First-principles data

## CaTiSb2 in R3m
r2SCAN results
cell volume per atom: 26.7 Å^3/atom